We ran r2SCAN meta-GGA on the (110) facet of SrPtSi3 (I4mm) and found that its WF is 3.9 eV.